- hydroxylated wurtzite ZnO(0001), with 5.6 bridging OH per nm², surface O atom (bonded to 2 H and Zn; donating 2 H bonds to O; 0.6 Å above the adsorbate-free surface's top heavy atom) beside reacted SiH4 (split into SiH3 (on O) and H (on Zn)), coverage 0.92 per nm²: PBEsol ΔSCF on r2SCAN+rVV10 geometries (remark: its lab check passed, but had no case like this; the slab has an unscreened polarization field; the slab's own field lowers the top's lines by roughly 0.2 eV against the substrate's; other products may be lower) O 1s core-level binding energy (CLBE, from the surface's pre-adsorption vacuum level, aligned to one measured peak) 535.67 eV, O 1s core-level shift with respect to the substrate line 2.15 eV
- dehydrated amorphous SiO2 surface exposing strained silicon atoms and bearing 1.4 free OH groups per square nanometer, surface O atom (bonded to 2 Si, and to Al of the adsorbate; 3.0 Å below the adsorbate-free surface's top heavy atom) beside the adsorbed product of the step O-H* + AlMe3 → O-AlMe2* + CH4, coverage 0.69 per nm²: r2SCAN ΔSCF on r2SCAN+rVV10 geometries (remark: its lab check passed, but had no case like this; one small patch, and a learned potential made the glass; the surface is metastable, as it has a lower form; the product may have lower forms) O 1s core-level binding energy (CLBE, from the surface's pre-adsorption vacuum level, aligned to one measured peak) 538.88 eV, O 1s core-level shift with respect to the substrate line 0.71 eV, initial-state contribution to the O 1s core-level shift relative to the substrate peak 1.13 eV, core-hole screening contribution to the O 1s BE shift relative to the substrate signal -0.42 eV
- bare Co(0001) slab, O atom (bonded to C, and to Co of the surface; one of 2 alike) of intact adsorbed CoCp(CO)2, coverage 1.19 per nm²: RPBE ΔSCF on r2SCAN+rVV10 geometries (remark: its lab check passed, but had no case like this) O 1s core-level binding energy relative to EF (calibrated against one experimental peak) 530.79 eV
- clean α-Al2O3(0001), surface O atom (bonded to 3 Al, and to S of the adsorbate; 0.1 Å below the adsorbate-free surface's top heavy atom) beside adsorbed atomic S, coverage 0.73 per nm²: PBEsol ΔSCF on r2SCAN+rVV10 geometries (remark: its lab check passed, but had no case like this) O 1s core-level binding energy (CLBE, from the surface's pre-adsorption vacuum level, aligned to one measured peak) 537.30 eV, O 1s core-level shift with respect to the substrate line 1.84 eV
- GaAs(110) surface with every topmost Ga capped by one OH and every topmost As by one H, surface O atom (bonded to Ga, and to Al of the adsorbate; 0.1 Å below the adsorbate-free surface's top heavy atom) beside the adsorbed product of the step O-H* + AlMe3 → O-AlMe2* + CH4, coverage 0.74 per nm²: PBEsol ΔSCF on r2SCAN+rVV10 geometries (remark: its lab check passed, but had no case like this; the surface is metastable, as it has a lower form; the product may have lower forms) O 1s core-level binding energy (CLBE, from the surface's pre-adsorption vacuum level, aligned to one measured peak) 534.00 eV
- orthorhombic Hf0.5Zr0.5O2 between W(001) electrodes with 6.0 more O per nm², O atom (bonded to 2 W at 2.02 to 2.12 Å, 1 Zr at 2.17 Å and 1 La at 2.49 Å; bonded to the added La; 1.4 Å outside the electrode's outer plane that the polarization points towards) at La on Zr's site (2.7 Å into the orthorhombic Hf0.5Zr0.5O2 from the electrode's outer plane that the polarization points towards) in a stack: PBEsol ΔSCF on r2SCAN geometries (remark: atoms' shifts narrowly missed their lab check; one small model of the interface; the stack has a lower, rebuilt form; includes a wider rearrangement of the stack; the oxide's binding energies are probably too high) Fermi-level-referenced O 1s binding energy (calibrated with one measured line) 530.79 eV
- hydroxylated β-Ga2O3(010) (5.8 terminal OH/nm², 5.8 bridging OH/nm²), surface O atom (bonded to Mo of the adsorbate; accepting an H bond from O; 1.6 Å above the adsorbate-free surface's top heavy atom) beside reacted MoF6 (split into F5MoO (with O from the slab, on Ga) and F (on Ga)), coverage 0.73 per nm²: r2SCAN ΔSCF on r2SCAN+rVV10 geometries (remark: its lab check passed, but had no case like this; other products may be lower) O 1s core-level binding energy (CLBE, from the surface's pre-adsorption vacuum level, aligned to one measured peak) 536.65 eV, O 1s core-level shift with respect to the substrate line 0.91 eV, initial-state contribution to the O 1s core-level shift relative to the substrate peak 0.86 eV, core-hole screening contribution to the O 1s BE shift relative to the substrate signal 0.05 eV
- bare m-HfO2(-111) surface, O atom (bonded to H and O; donating an H bond to O) of intact adsorbed H2O2, coverage 0.76 per nm²: HSE06 ΔSCF on r2SCAN+rVV10 geometries (remark: its lab check passed, but had no case like this; at best metastable, as a reacted form is lower; less sure, as electrons probably drifted into a level that the hole pulls down) O 1s core-level binding energy (CLBE, from the surface's pre-adsorption vacuum level, aligned to one measured peak) 538.29 eV, O 1s core-level shift with respect to the substrate line 2.81 eV
- bare NiSi(010), in the setting Pnma, whose b is the shortest axis, O atom (bonded to C, and to Si of the surface) of intact adsorbed Cr(CO)6, coverage 0.89 per nm²: PBEsol ΔSCF on r2SCAN+rVV10 geometries (remark: its lab check passed, but had no case like this; the thin slab distorts; the surface is metastable, as it has a lower form; at best metastable, as a reacted form is lower) O 1s core-level binding energy relative to EF (calibrated against one experimental peak) 531.46 eV
- bare Rh(111) slab, O atom (bonded to C; O-C 1.18 Å; one of 4 alike) of intact adsorbed dicobalt hexacarbonyl tert-butylacetylene, coverage 1.01 per nm²: RPBE ΔSCF on r2SCAN+rVV10 geometries (remark: its lab check passed, but had no case like this; partly dissociated, with a bond stretched by over 18%; at best metastable, as a reacted form is lower) O 1s core-level binding energy relative to EF (calibrated against one experimental peak) 530.89 eV
- hydroxylated anatase TiO2(001), with 4.7 terminal OH per nm², surface O atom (bonded to H and Ti, and to Zr of the adsorbate; 0.4 Å above the adsorbate-free surface's top heavy atom) beside intact adsorbed ZrCl4, coverage 0.78 per nm²: r2SCAN ΔSCF on r2SCAN+rVV10 geometries (remark: its lab check passed, but had no case like this; the real surface's full reconstruction is left out) O 1s core-level binding energy (CLBE, from the surface's pre-adsorption vacuum level, aligned to one measured peak) 537.33 eV, O 1s core-level shift with respect to the substrate line 1.68 eV, initial-state contribution to the O 1s core-level shift relative to the substrate peak 0.40 eV, core-hole screening contribution to the O 1s BE shift relative to the substrate signal 1.28 eV
- m-phase HfO2(010) film between TiN(001) contacts with 7.5 added oxygen atoms per square nanometer, O atom (bonded to 3 Hf at 2.03 to 2.08 Å; 0.2 Å from the defect's centre; 4.2 Å into the monoclinic HfO2(010) from the electrode's outer plane) at an O vacancy (4.1 Å into the monoclinic HfO2(010) from the electrode's outer plane) in a stack: r2SCAN ΔSCF (remark: atoms' shifts narrowly missed their lab check; one small model of the interface; includes a wider rearrangement of the stack; atoms move off their sites; the defect has rebonded away from its first site; a lower structure may be missing; the oxide's binding energies are probably too high) Fermi-level-referenced O 1s binding energy (calibrated with one measured line) 530.65 eV
- (0001)-oriented β-Si3N4 with 6.0 F per nm² and 6.0 NH per nm², O atom (bonded to C and Hf; accepting an H bond from N; one of 4 alike) of intact adsorbed Hf(OMe)4, coverage 0.67 per nm²: PBEsol ΔSCF on r2SCAN+rVV10 geometries (remark: its lab check passed, but had no case like this; at best metastable, as a reacted form is lower) O 1s core-level binding energy (CLBE, from the surface's pre-adsorption vacuum level, aligned to one measured peak) 536.41 eV
- dimer-reconstructed Si0.5Ge0.5(100) bearing OH on Si and H on Ge in all dimers, in an alternating left-right pattern along the row, surface O atom (bonded to H, and to Si of the adsorbate; donating an H bond to O; 0.3 Å above the adsorbate-free surface's top heavy atom) beside reacted SiHCl3 (split into Cl3HOSi (with OH from the slab, with no bond to the surface) and H (on Si)), coverage 0.82 per nm²: HSE06 ΔSCF on r2SCAN+rVV10 geometries (remark: its lab check passed, but had no case like this; one random arrangement of the alloy; other products may be lower) O 1s core-level binding energy (CLBE, from the surface's pre-adsorption vacuum level, aligned to one measured peak) 536.92 eV
- amorphous Ta2O5 with 4.7 OH groups/nm², O atom (in C6H15O3Ti; bonded to C and Ti; one of 2 alike) of the adsorbed product of the step O-Ti(OiPr)3* + H2O → O-Ti(OH)(OiPr)2* + iPrOH (earlier: Ti(OiPr)4 binds at O-H and loses OiPr as iPrOH), coverage 0.79 per nm²: PBEsol ΔSCF on r2SCAN+rVV10 geometries (remark: its lab check passed, but had no case like this; one small patch, and a learned potential made the glass; the surface is metastable, as it has a lower form; the product may have lower forms) O 1s core-level binding energy (CLBE, from the surface's pre-adsorption vacuum level, aligned to one measured peak) 535.65 eV, O 1s core-level shift with respect to the substrate line 0.31 eV
- bare m-ZrO2(-111) surface, surface O atom (bonded to 3 Zr, and to Zr of the adsorbate; 0.3 Å below the adsorbate-free surface's top heavy atom) beside intact adsorbed ZrCp(NMe2)3, coverage 0.75 per nm²: r2SCAN ΔSCF on r2SCAN+rVV10 geometries (remark: its lab check passed, but had no case like this) O 1s core-level binding energy (CLBE, from the surface's pre-adsorption vacuum level, aligned to one measured peak) 535.39 eV, O 1s core-level shift with respect to the substrate line 0.24 eV, initial-state contribution to the O 1s core-level shift relative to the substrate peak 0.27 eV, core-hole screening contribution to the O 1s BE shift relative to the substrate signal -0.03 eV